C2H7N3S2 [P-1]
functional: DD-r²SCANH
calculated energy gap: 3.65 eV

CaAuZn3 [I4mm]
functional: DFT-HSE06
calculated energy gap: 0.00 eV

Zr3Rh2PdAlIn2 [Amm2], biaxially strained by -1% in the (001) plane
functional: DFT-HSE06
calculated energy gap: 0.00 eV

Hf3Ti3CoSeS [P-6], biaxially strained by -1.6% in the (0001) plane
functional: HISS+SOC
calculated energy gap: 0.00 eV

Nb2PdSe4 [C2/m], fixed Nb2PdTe4 cell
functional: HISS
calculated energy gap: 0.00 eV

MnCo2Pt5 [Cmmm]
functional: DFT (LDA)
calculated energy gap: 0.00 eV

C14H14Cl2N2O4Pt [C2/c], 4.5 GPa
functional: DD-r²SCANH
calculated energy gap: 4.54 eV

CrPtF6 [P-1], in the ferromagnetic phase
functional: DFT-PBEsol
calculated energy gap: 0.50 eV

Fr3CuAg2Bi2 [C2/m], ordering with C2/m symmetry, 67% of pairs unlike
functional: HSE12
calculated energy gap: 1.63 eV

Ga2Al4P5As [Cm], biaxially strained by +2% in the (001) plane
functional: HSE06@PBE
calculated energy gap: 2.02 eV

Cs3SF [Pm-3m]
functional: MS2
calculated energy gap: 2.62 eV

HfCo2Sn [Pm-3m]
functional: MS-B86bl
calculated energy gap: 0.00 eV

Na2Ge4O9 [Pca2_1]
functional: vdW-DF-cx
calculated energy gap: 2.74 eV

Sc2In2P3F3 [C2], under uniaxial strain of +3% in the [010] direction
functional: sX-LDA
calculated energy gap: 0.93 eV

Co3NiAl6 [Amm2]
functional: PBEsol+DMFT
calculated energy gap: 0.00 eV

Mg2CdBr6 [C2/m]
functional: N12-SX
calculated energy gap: 4.57 eV